an extra Y atom in hydrogenated amorphous silicon carbide (SiC:H) with 42% H, Fermi level at mid-gap by r2SCAN (remark: not checked against measurements; the glass is a bond-switching model) -> most stable charge state 1 e
Pt atom inserted into amorphous Si₃N₄, Fermi energy at midgap by PBEsol on r2SCAN geometries (remark: not checked against measurements; a learned potential made the glass; the guest binds to a flaw of the glass in some cells) -> most stable charge state 0.00 e
AlAs (F-43m), interstitial Zn at the Al core of the 30° Shockley partial, Burgers vector 1/6⟨112⟩, line along ⟨110⟩, glide plane (111), core structure: glide set, with its core atoms paired along the line, one defect per 16.1 Å of line by HSE06 on r2SCAN geometries (remark: not checked against measurements) -> most stable charge state (at the core, Fermi level at mid-gap) 2 e, most stable charge state (in the bulk, Fermi level at mid-gap) 2 e, transition level above the bulk valence band (+2/0, in the bulk) 1.34 eV
SiC (#216), Ge substituting for Si at the Si-core Lomer edge dislocation, Burgers vector 1/2⟨110⟩, line along ⟨110⟩, glide plane (001), core structure: 5/7 ring, one defect per 12.3 Å of line by HSE06 on r2SCAN geometries (remark: not checked against measurements; the crystal between the cell's cores is strongly sheared) -> most stable charge state (at the core, Fermi level at mid-gap) 0.00 e, most stable charge state (in the bulk, Fermi level at mid-gap) 0.00 e
interstitial Ge in a-SiOₓ with stoichiometry parameter x = 1.5, Fermi energy at midgap by HSE06 on r2SCAN geometries (remark: not checked against measurements; the glass is a bond-switching model; no lower charge was tried) -> most stable charge state 0.00 e
Ir atom inserted into amorphous ZrSiO₄, Fermi energy at midgap by DD-PBE0 on r2SCAN geometries (remark: not checked against measurements; a learned potential made the glass) -> most stable charge state 1 e
Mo atom inserted into amorphous As₂Se₃, Fermi energy at midgap by HSE06 on r2SCAN geometries (remark: the same calculation in r2SCAN missed its lab check; a learned potential made the glass; no lower charge was tried; the guest binds to a flaw of the glass in some cells) -> most stable charge state 1 e
Sc atom inserted into amorphous Si₂N₂O, Fermi energy at midgap by r2SCAN (remark: not checked against measurements; a learned potential made the glass; the guest binds to a flaw of the glass in some cells) -> most stable charge state 1 e
BAs (#216), interstitial beryllium at the 30° Shockley partial with an boron core, Burgers vector 1/6⟨112⟩, line along ⟨110⟩, glide plane (111), core structure: glide set, with its core atoms paired along the line, one defect per 13.5 Å of line by HSE06 on r2SCAN geometries (remark: not checked against measurements) -> most stable charge state (at the core, Fermi level at mid-gap) 0.00 e, most stable charge state (in the bulk, Fermi level at mid-gap) 2 e, transition level above the bulk valence band (+2/+1, in the bulk) 1.26 eV, transition level above the bulk valence band (+1/0, in the bulk) 1.63 eV
Mg atom inserted into amorphous WO₃, Fermi energy at midgap by HSE06 on r2SCAN geometries (remark: not checked against measurements; a learned potential made the glass) -> most stable charge state 2 e
an extra Ag atom in phosphosilicate glass with one P to eight Si, Fermi level at mid-gap by HSE06 on r2SCAN geometries (remark: not checked against measurements; the glass is a bond-switching model) -> most stable charge state 1 e
an extra Ni atom in amorphous SiOₓ with x = 1.5, Fermi level at mid-gap by r2SCAN (remark: not checked against measurements; the glass is a bond-switching model) -> most stable charge state 0.00 e
an extra Pt atom in amorphous Si2N2O, Fermi level at mid-gap by HSE06 on r2SCAN geometries (remark: not checked against measurements; a learned potential made the glass; the guest binds to a flaw of the glass in some cells) -> most stable charge state 0.00 e
an extra Ta atom in amorphous SiO2, Fermi level at mid-gap by DD-PBE0 on r2SCAN geometries (remark: not checked against measurements; a learned potential made the glass) -> most stable charge state 1 e
interstitial Co in a-SiOₓ with stoichiometry parameter x = 1.75, Fermi energy at midgap by r2SCAN (remark: not checked against measurements; the glass is a bond-switching model) -> most stable charge state 0.00 e
an extra Mo atom in amorphous Ge2As3Se5, Fermi level at mid-gap by r2SCAN (remark: not checked against measurements; a learned potential made the glass; no lower charge was tried; the guest binds to a flaw of the glass in some cells) -> most stable charge state 0.00 e